Simulation summary

O diffusion along the Σ3 (110) twist grain boundary in bcc Mo | GGA-PBEsol (remark: the same calculation in r2SCAN missed its lab check) | Em of interstitial O along [1-12]: 0.94 eV | Em of interstitial O along [1-1-1]: 0.99 eV
grain-boundary diffusion of O along the (11-21)[1-100] symmetric tilt boundary of hcp Ru | RPBE (remark: the same calculation in r2SCAN missed its lab check) | Em of interstitial O along [1-100]: 0.87 eV | Em of interstitial O along [11-2-6]: 0.87 eV